Simulation summary

Compound; Space group; System; Theory; Remark; Result
antipolar orthorhombic (Pbca) ZrO2 with Ba on 6.25% of the cation sites and compensating vacancies on 3.12% of the O sites; -; clamped to the polar phase's (111) plane at 0% biaxial strain, in its own lowest orientation, one quasi-random Zr30Ba2O62 cell; r²SCAN+rVV10; -; "volume per cation 34.47 Å^3; mean of the two in-plane normal stresses (positive in tension) 1.0 GPa"
hydroxyl-terminated beta-Ga₂O₃ (010) surface carrying 5.8 OH/nm² at terminal sites and 5.8 OH/nm² at bridging sites; -; "O atom (in CH3O; bonded to C, and to Ga of the surface; accepting an H bond from O) of the adsorbed product of the step OH* + MeOH → OMe* + H2O, θ = 0.73 nm⁻²"; HSE06 ΔSCF on r²SCAN+rVV10 geometries; "its lab check passed, but had no case like this; the product may have lower forms"; "EB(O 1s) (adsorbate-free surface E_vac = 0, calibrated to one experimental line) 536.19 eV; O 1s binding energy shift relative to the substrate peak 0.44 eV"
ferroelectric o-phase (Pca21) Hf₀.₅Zr₀.₅O₂ (001) layer between two grounded Ta-terminated TaN (111) contacts; -; 8 cation planes thick, ordered alloy, rock-salt TaN strained to fit the film, abrupt single-domain model, polarization counted from cubic fluorite, with 1/2 O removed and 1/2 N added for each outermost cation at its top interface; r²SCAN+rVV10; "not checked against measurements; an electrode reconstructed"; "excess energy of the P↑ state over the P↓ state 0.82 J/m^2; top-electrode voltage that equalises the energies of the two polarisation states (to first order) -0.79 V"
SiH₃CH₃* → SiH₂CH₃* + H* step on Si-terminated Mo₃Si(110) at a PF₃ precoverage of 3.7 nm⁻²; -; in-plane cell area 1.35 nm²; RPBE//rev-vdW-DF2; "the saddle has no imaginary mode on a rigid slab; the layer rearranges into a higher form than its reference, and a lower one may exist"; "transition-state energy referenced to the vapour-phase reactant 0.21 eV; change in apparent activation energy relative to the clean surface, both measured from the gas phase 0.65 eV"
zinc blende SiGe; -; vanadium interstitial defect, ordered alloy, q = 0, S = 1/2, approximately C_3v symmetry; HSE06; the ground state is unsure; "sum of Ge atomic spin populations -0.04 electrons; sum of Si atomic spin populations -0.21 electrons; sum of V atomic spin populations 1.25 electrons"
Ge(100)-(2×1) with one OH and one H coadsorbed on each dimer in a non-alternating arrangement along the row; -; "Cl atom (in Cl3Ti; bonded to Ti; one of 3 alike) of the adsorbed product of the step O-H* + TiCl4 → O-TiCl3* + HCl, θ = 0.78 nm⁻²"; HSE06 ΔSCF on r²SCAN+rVV10 geometries; "its lab check passed, but had no case like this; the product may have lower forms"; EB(Cl 2p3/2) (adsorbate-free surface E_vac = 0, calibrated to one experimental line) 203.82 eV
4H-SiC; P63mc; Cl on C's site next to vanadium (V, which isn't a vacancy) on Si's site, on the quasi-cubic site of C and the quasi-cubic site of Si, net spin 1 μB at charge +3 and 2 μB at charge +2; DD-r²SCAN; -; "E(2+/3+) - E_VBM 0.70 eV; E_CBM - E(2+/3+) 2.80 eV"
interstitial H in amorphous In-Si oxide (In:Si = 5:1); -; 155-atom sample no. 4; DD-PBE0 + transition-state theory with r²SCAN prefactors; "a learned potential made the glass; the activation energy is too high, to judge by measurements on In-Ga-Zn oxides"; "Ea(D) of the defect (q = +1, 100–400 °C) 1.35 eV; log10 of the diffusion pre-exponential factor D0 in cm²/s, charge state +1, 100 to 400 °C -1.1"
low quartz (SiO₂); -; vacancy–vacancy defect pair (V_Si–V_O), lowest-energy configuration for each charge state; HSE06; "depends on the cell's size; not checked against measurements"; "relaxation volume of the defect with charge -2, electron chemical potential at the VBM -100.2 Å^3; relaxation volume (charge state -2, electron reservoir at the CBM) -133.9 Å^3; strain derivative of the defect formation energy, dE_f/dε, for biaxial tension in the (001) plane, q = -2, EF at the VBM 396 meV/%; strain sensitivity of the defect formation energy under [100] uniaxial tensile stress, signed minimum over orientations (q = -2, Fermi level at VBM) 11 meV/%; formation energy change per unit tensile strain under [100] uniaxial stress, highest value over orientations, q = -2, EF at the valence band maximum 414 meV/%"
monoanion [As(C₃H₂O₄)(OH)₂]⁻ in water solution; -; "seesaw, singlet, ligand bound by 2 carboxyl O; ligand, in any protonation state: malonate"; B3LYP-D4/C-PCM with no outer waters; -; "O-H bond distance (most positive H) 0.974 Å; ZPVE 212.3 kJ/mol; CN_As 4"
In-Zn-O in the amorphous phase (In:Zn at. ratio 2:1); -; "O atom (bonded to 4 In; 3.51 Å from the defect) at an O vacancy holding two H (charge +2; as one H on metal and a hydroxyl; the missing O was bonded to 4 In; nearest metals In at 1.9 Å, In at 2.4 Å, In at 2.5 Å, In at 2.9 Å and Zn at 3.5 Å)"; LAK on r²SCAN geometries; "such values missed their lab check; a learned potential made the glass; the sign means little, as η is near 1"; ¹⁷O quadrupolar coupling constant C_Q -2.51 MHz
Mo(HPO₄)(H₂O)₅⁺ (aq); -; "octahedral, quartet, ligand bound by 1 phosphoryl O, protonated at phosphoryl O; ligand, in any protonation state: phosphate"; B3LYP-D4/C-PCM with no outer waters; -; "Mo–phosphoryl O bond length 2.043 Å; shortest molybdenum–water bond length 2.140 Å; largest Mo–Ow bond distance 2.184 Å"
the reaction SiFI3* → SiI3* + F* on Co/Si-terminated CoSi2(110); -; -; r²SCAN+rVV10//rev-vdW-DF2; not checked against measurements; ΔEr (each adsorbed species calculated separately) -0.94 eV
the reaction 2 Ni(PF3)4(g) + 3/2 [AlCl3]2(g) + 9/2 H2(g) → Ni2Al3(s) + 8 PF3(g) + 9 HCl(g); -; -; RPBE//rev-vdW-DF2; this method missed its lab check, putting depositions too far uphill; "reaction energy without zero-point or thermal corrections 9.97 eV; Gibbs free energy of reaction at 200 °C and 1 bar partial pressure of each gas 2.72 eV; Gibbs free energy of reaction at 300 °C and 1 bar partial pressure of each gas 1.33 eV; Gibbs free energy of reaction at 400 °C and 1 bar partial pressure of each gas -0.04 eV"
adsorbed SiH₂I₂ on Si-terminated NiSi₂(111) carrying 8.7 pre-adsorbed Cl per nm²; -; in-plane cell area 1.15 nm²; optB88-vdW//rev-vdW-DF2; "the same calculation in rev-vdW-DF2 missed its lab check on clean surfaces; the surface itself rearranges"; "adsorption energy ΔE_ads (exothermic negative) -0.51 eV; ΔE_ads relative to the clean surface (positive = weaker adsorption) 0.14 eV"
O/W(110) at a coverage of 21.2 atoms/nm²; -; recoil ejection of O from the surface, T = 0 K, cell area A = 0.85 nm², outward recoil ⊥ surface, outermost O bound to 1 surface W; r2SCAN; this method missed its lab check on differences between elements' cohesive energies; ΔE for removal of neutral O to infinity (all atoms frozen) 7.96 eV
Ga-Zn-O in the amorphous phase (Ga:Zn at. ratio 1:2); -; "Zn atom (with a share of the trapped electrons; neighbours O at 1.89, 2.03 and 2.28 Å; nearest metal Zn at 2.47 Å; 3.88 Å from the defect) at interstitial H (charge -1; as a hydroxyl; nearest metals Zn at 2.4 Å, Zn at 2.4 Å, Zn at 2.7 Å, Zn at 2.9 Å and Ga at 3.3 Å)"; LAK ΔSCF on r²SCAN geometries; "not checked against measurements; a learned potential made the glass; metals trap two of the electrons, and in HSE06 such forms are almost never as stable as charge +1; includes a lasting rearrangement of the glass; without the cell's charged background, about 0.2 eV higher per unit of positive charge"; Zn 2p chemical shift in binding energy, referenced to the average of all Zn sites in the defect-free film 0.02 eV
gaseous Rh(O)H; -; name: hydridooxorhodium; binary-encounter-Bethe (BEB) theory on G0W0 levels//ωB97X-D3(BJ); not checked against measurements; "total electron-impact ionization cross section at the peak 8.22 Å²; incident electron energy at maximum ionization cross section 82 eV"
an adlayer of atomic N on Al/Ru-terminated RuAl(110); -; 1.01 nm² cell; rev-vdW-DF2; -; "work function at a coverage of 7.9 per nm² 5.50 eV; Δq_Bader per adsorbate (mean, negative for electron gain) at 7.9 nm⁻² -1.30 e"
InF₃(01-12); -; "ligand transfer F* + SiCl4 → Cl* + SiFCl3, which hands Cl to a top In atom (originally bonded to 6 F; already with 2 Cl in place of as many F), surface area of 1.17 nm² per cell"; HSE06-D3(BJ)//r²SCAN+rVV10; not checked against measurements; adsorption energy of the reactant in the initial state, negative when bound -0.51 eV
ZnF₂(110); -; ligand transfer F* + SiCl4 → Cl* + SiFCl3, which hands Cl to a top Zn atom (originally bonded to 5 F), surface area of 1.65 nm² per cell; RPBE//r²SCAN+rVV10; "r2SCAN+rVV10 missed its lab check on barriers; a more strongly bound state lies off this path"; overall activation barrier including product desorption (maximum energy increase from any state to a subsequent one) 1.04 eV
rhombohedral LaAlO3; R-3c; Mn on Al's site, net spin 3 μB at charge +1 and 4 μB at charge 0; r2SCAN; this method missed its lab check; "E(0/+) - E_VBM 2.41 eV; E_CBM - E(0/+) 1.98 eV"
bare Ni(111); -; reaction SiMe3(NMe2) → SiMe3* + NMe2* (dissociative adsorption), 0.83 nm² cell; r²SCAN+rVV10; not checked against measurements; "ΔE_ads before reaction (negative if bound) -1.18 eV; energy of reaction from isolated reactants to product, at the best site identified -1.40 eV"
EtOH adsorbed on AlN(10-10), with one F on each top Al and one H on each top N; -; coverage 1.08 × 10¹⁴ cm⁻², molecular state; r²SCAN+rVV10; -; "q_ads (Bader, net) 0.04 e; E_vac(after adsorption) − E_vac(before adsorption) -0.75 eV"
gaseous Mn(SiH3)(CO)4; -; name: tetracarbonyl(silyl)manganese; r²SCAN-D4//ωB97X-D3(BJ); "not checked against measurements; the double hybrid and the other functionals disagree"; vertical first electron affinity 2.45 eV
InAl₃As₄; P-43m; Co at the In position (Co_In), alloy with ordered site occupancies, growth conditions best suited to forming the defect, μ_Co − μ_Co(elemental) = -0.17 eV, μ_In − μ_In(elemental) = -0.44 eV; r²SCAN with HSE06 band edges; "not converged with the cell's size; not checked against measurements"; ΔEf(q = 0) with the Fermi energy at the VBM 1.76 eV
gaseous TaCl3(OtBu); -; name: (tert-butoxo)trichlorotantalum; G0W0@ωB97X-D3(BJ)//ωB97X-D3(BJ); not checked against measurements; "ionisation energy of occupied level 19, counted from the highest, degenerate levels grouped 23.1 eV; ionisation energy of occupied level 20, counted from the highest, degenerate levels grouped 24.3 eV; ionisation energy of occupied level 21, counted from the highest, degenerate levels grouped 24.5 eV; ionisation energy of occupied level 22, counted from the highest, degenerate levels grouped 25.0 eV; ionisation energy of occupied level 23, counted from the highest, degenerate levels grouped 25.1 eV; ionisation energy of occupied level 24, counted from the highest, degenerate levels grouped 31.1 eV"
SiH₄* → SiH₃* + H* on Cl-precovered Ni/Si-terminated NiSi(111) (6.9 Cl/nm²); -; in-plane cell area 1.16 nm²; optB88-vdW//rev-vdW-DF2; "the same calculation in rev-vdW-DF2 missed its lab check on clean surfaces' barriers; the layer rearranges into a higher form than its reference, and a lower one may exist"; reverse activation barrier from the separately adsorbed products 0.55 eV
wurtzite GaN; P63mc; Mn on Ga's site next to S on N's site, net spin 4 μB at charge +1 and 5 μB at charge 0, in a metastable form at charge +1; HISS + one-dimensional multiphonon theory with HSE06 coupling; such values missed their lab check badly, and real capture can be far faster; hole capture cross section by direct multiphonon emission at 300 K for the defect in charge state 0 1.8e-15 cm²
amorphous 2:3:1 indium-gallium-zinc oxide; -; "O atom (bonded to 2 Ga and 1 Zn; 2.92 Å from the defect) at interstitial H (charge -1; as H on metal; nearest metals Zn at 1.6 Å, Zn at 1.8 Å, In at 2.6 Å, Ga at 3.1 Å and Ga at 3.4 Å)"; LAK on r²SCAN geometries; "such values missed their lab check; a learned potential made the glass; usually not the lowest form at this charge; includes a lasting rearrangement of the glass"; ¹⁷O quadrupolar coupling constant C_Q 3.43 MHz
amorphous In-Ga-Zn oxide (In:Ga:Zn = 2:2:1); -; O atom (neighbours Zn at 1.90 Å (which has 3 O), In at 2.05 Å (5 O), Zn at 2.09 Å (4 O)), defect-free, quenched sample 7, 1 eV broadening, energy scale calibrated to ZnO's measured peak; LAK with a full core hole on r²SCAN geometries; "not checked against measurements; a learned potential made the glass"; "O K-edge XANES peak height (absolute cross section, peak 1 of 4) 0.90 Mb; O K-edge absorption cross section at the 2nd of 4 peaks 0.66 Mb; σ_abs at the 3rd of 4 O K-edge peaks 0.61 Mb; O K-edge absorption cross section at the 4th of 4 peaks 0.42 Mb"
zircon-type ZrSiO₄; -; H–H defect pair (Hᵢ–Hᵢ), charge +1, spin 1/2, about C1 symmetry, nucleus: O with 1 Si at 1.61 Å and 2 Zr at 2.17 to 2.20 Å, 2.17 Å from the atom with the most spin; HSE06; "this charge is never the stable one; the sign means little, as η is near 1"; "e²qQ/h for ¹⁷O 2.74 MHz; asymmetry parameter of the electric-field-gradient (EFG) tensor 0.90"